Calculated properties

1. Y2ScHf2Ge4 (P21/c): DFT (r2SCAN) heat of formation -0.93 eV/atom